When a neutral Al-on-Sc antisite defect in ScAg3Al2 (P63/mmc) (vs. pure elements, 36 atoms/cell) is calculated with OFR2 (remark: doubtful: it includes the strain energy of another functional's geometry), the defect formation energy is 1.8 eV. We ran AM05 on a neutral Si interstitial in Sn2GeSi5 (P3m1) (vs. pure elements, 64 atoms/cell) (remark: doubtful: it includes the strain energy of another functional's geometry) and found that its defect formation energy is 1.9 eV. When a neutral Mo-on-W antisite defect (site 3 of 3) in WMo (Amm2) (36-site supercell, μ_Mo at the Mo-rich limit) is calculated with HSE06 (remark: doubtful: it includes the strain energy of another functional's geometry), the defect formation energy is 0.0 eV. When a neutral missing Se atom in Hg3S2Se (Cm) (vs. pure elements, 36 atoms/cell) is calculated with r2SCAN, the defect formation energy is 1.5 eV. When a neutral missing Ga atom (site 2 of 2) in CuGa5Te8 (P-42m) (vs. pure elements, 28 atoms/cell) is calculated with MACE-MPA-0 (machine-learned potential), the defect formation energy is 2.0 eV. We ran PET-OMat-S (machine-learned potential) on a neutral Sn-on-Pt antisite defect (8-fold site) in Pt2Ni3Sn4 (P3m1) (vs. pure elements, 36 atoms/cell) and found that its defect formation energy is 1.6 eV. We ran PBEsol on a neutral Sc-on-Nb antisite in Ba3ScNb2O9 (P-3m1) (45-atom cell, from the pure elements) and found that its defect formation energy is -2.4 eV. We ran MS-B86bl on a neutral interstitial Xe atom in Hf5IrGa2 (Fmmm) (vs. pure elements, 32 atoms/cell) (remark: doubtful: it includes the strain energy of another functional's geometry) and found that its defect formation energy is 7.9 eV. We ran r2SCAN+rVV10 on a neutral missing Rb atom in RbLiCl2 (P4/nmm) (vs. pure elements, 32 atoms/cell) (remark: doubtful: it includes the strain energy of another functional's geometry) and found that its defect formation energy is 5.9 eV. We ran HSE06 on a neutral missing P atom (site 4 of 8) in GaAl7P8 (P3m1) (vs. pure elements, 64 atoms/cell) (remark: doubtful: it includes the strain energy of another functional's geometry) and found that its defect formation energy is 4.4 eV. We ran PBEsol on a neutral interstitial Xe atom in SrAg2Al3 (P6/mmm) (vs. pure elements, 36 atoms/cell) and found that its defect formation energy is 5.1 eV. We ran PET-OMat-S (machine-learned potential) on a neutral Nb vacancy (site 2 of 5) in TiNb12Al3 (Pmmm) (32-atom cell, from the pure elements) and found that its defect formation energy is 2.4 eV. When a neutral O interstitial in Ag2AuGaF6 (C2/m) (30-atom cell, from the pure elements) is calculated with PBEsol, the defect formation energy is 1.6 eV. We ran optB88-vdW on a neutral In vacancy (site 3 of 6) in In6GaP5As2 (Cm) (42-atom cell, from the pure elements) (remark: doubtful: it includes the strain energy of another functional's geometry) and found that its defect formation energy is 2.2 eV. We ran PBEsol on a neutral missing Sr atom in Sr2NH (R-3m) (vs. pure elements, 28 atoms/cell) and found that its defect formation energy is 4.3 eV. When a neutral missing Mo atom (site 1 of 2) in NbWMo2C2 (P21) (vs. pure elements, 24 atoms/cell) is calculated with HSE06 (remark: doubtful: it includes the strain energy of another functional's geometry), the defect formation energy is 3.4 eV. We ran SevenNet-0 (machine-learned potential) on a neutral missing Bi atom in In5Bi2Te (Fmm2) (vs. pure elements, 32 atoms/cell) and found that its defect formation energy is 0.4 eV. When a neutral Al interstitial in ScPtAl (Pnma) (vs. pure elements, 24 atoms/cell) is calculated with PBEsol, the defect formation energy is 1.9 eV. We ran rev-vdW-DF2 on a neutral missing Pt atom in SnPtS4 (P3m1) (vs. pure elements, 24 atoms/cell) and found that its defect formation energy is 3.7 eV. We ran HSE06 on a neutral missing Al atom (site 2 of 4) in Al6As5Sb (Pmm2) (vs. pure elements, 48 atoms/cell) (remark: doubtful: it includes the strain energy of another functional's geometry) and found that its defect formation energy is 5.2 eV. When a neutral Mn-on-Y antisite defect in YMn2B2 (I4/mmm) (vs. pure elements, 25 atoms/cell) is calculated with r2SCAN+rVV10, the defect formation energy is 2.6 eV. We ran r2SCAN+rVV10 on a neutral Mn interstitial in Mn (P63/mmc) (36-atom cell, from the pure elements) (remark: doubtful: the cell, or its vacuum, may be too small for this result) and found that its defect formation energy is 4.1 eV. When a neutral missing Si atom (next to 1 Mo, 5 Si and 4 Ti) in TiWMo2Si8 (P4/mmm) (vs. pure elements, 48 atoms/cell) is calculated with optB88-vdW (remark: doubtful: it includes the strain energy of another functional's geometry), the defect formation energy is 2.1 eV. We ran HSE06 on a neutral missing Ga atom (next to 2 As and 2 Sb) in Ga4AlAs2Sb3 (Cm) (vs. pure elements, 30 atoms/cell) (remark: doubtful: it includes the strain energy of another functional's geometry) and found that its defect formation energy is 3.3 eV. When a neutral missing Ca atom (4-fold site) in Sr2Ca3Zn2 (P-1) (vs. pure elements, 35 atoms/cell) is calculated with HSE06 (remark: doubtful: it includes the strain energy of another functional's geometry), the defect formation energy is 1.1 eV. When a neutral Ba interstitial in Ba4Pd3 (I-43d) (28-atom cell, Ba-rich) is calculated with r2SCAN, the defect formation energy is 1.9 eV. We ran r2SCAN on a neutral La-on-Co antisite defect in LaCoSb2 (P4/nmm) (vs. pure elements, 32 atoms/cell) and found that its defect formation energy is 1.8 eV. When a neutral missing N atom (site 2 of 3) in In3Al2N5 (I-4m2) (vs. pure elements, 50 atoms/cell) is calculated with HSE06 (remark: doubtful: it includes the strain energy of another functional's geometry), the defect formation energy is 3.0 eV. We ran MACE-MPA-0 (machine-learned potential) on a neutral Cu-on-U antisite defect in UCu2Si2 (P4/nmm) (vs. pure elements, 30 atoms/cell) and found that its defect formation energy is 2.3 eV. When a neutral missing Al atom (next to 2 As and 2 Sb) in Ga2Al2AsSb3 (P1) (vs. pure elements, 32 atoms/cell) is calculated with HSE06 (remark: doubtful: it includes the strain energy of another functional's geometry), the defect formation energy is 3.6 eV. When a neutral Cu interstitial in Cu6BiO8 (Fm-3m) (vs. pure elements, 30 atoms/cell) is calculated with r2SCAN+D3(BJ), the defect formation energy is 1.9 eV. We ran r2SCAN+D4 on a neutral missing Ga atom in InGaAlP3 (P21) (vs. pure elements, 24 atoms/cell) and found that its defect formation energy is 4.8 eV.